Computed values

CaPt2Sb2 in P21/m by DFT-r2SCAN (remark: metallic, and in good metals electrons carry most of the heat) => Pugh's ductility index (B/G) 5.34, longitudinal sound velocity 3.52 km/s, transverse acoustic velocity 1.36 km/s, Debye sound velocity v_D 1.55 km/s, Θ_D 162 K, amorphous limit of the lattice thermal conductivity 0.43 W/m-K
W2O3(PO4)2 in P21/m by DFT-r2SCAN => mean W Bader volume 9.0 Å^3, mean P Bader volume 2.7 Å^3, mean O Bader volume 15.4 Å^3
C16H17NO6 in P-1 by r²SCAN with spin–orbit coupling => r²SCAN energy gap with spin-orbit interaction 1.89 eV
K3NaP2O7 in C2221 by DFT-r2SCAN => average volume per atom 15.5 Å^3/atom
MgV2Br6 in C2/m by r²SCAN+U+rVV10 => nearest-neighbour V–Br distance 2.65 Å, nearest-neighbour Mg–Br distance 2.66 Å
Sr4Ca8Mg in C2/m by DFT-r2SCAN => ρ × λ (worst axis) 27.6 ×10⁻¹⁶ Ω m²
TiPd6In5 in Cmmm by DFT-r2SCAN => principal EFG component V_zz at the Ti site 0.78 ×10²¹ V/m², asymmetry parameter of the electric field gradient at Ti 0.12, magnitude of the Ti quadrupole coupling constant 4.64 MHz, highest zero-field quadrupole resonance frequency of the Ti nuclei 0.993 MHz
Ba3Y3ScTe8 in R-3m by r²SCAN+rVV10 => optical reflectivity R at 450 nm 28 %, optical reflectivity R at 550 nm 22 %, optical reflectivity R at 633 nm 18 %, optical reflectivity R at 650 nm 17 %
CrRu2Ir in P4/mmm by DFT-r2SCAN => principal EFG component V_zz at the Cr site 0.20 ×10²¹ V/m², asymmetry parameter of the electric field gradient at Cr 0.00, magnitude of the Cr quadrupole coupling constant 0.723 MHz, highest zero-field quadrupole resonance frequency of the Cr nuclei 0.362 MHz, principal EFG component V_zz at the Ru site 2.34 ×10²¹ V/m², asymmetry parameter of the electric field gradient at Ru 0.94
LaGa2Si2 in P-3m1 by DFT-r2SCAN => nearest-neighbour Ga–Si distance 2.50 Å, nearest-neighbour La–Si distance 3.14 Å
YAl4Sn in F-43m by DFT-r2SCAN => DOS(E_F) (with SOC) 0.56 per eV per atom
MgZr2Au3 in P4/mmm by DFT-r2SCAN => average volume per atom 19.0 Å^3/atom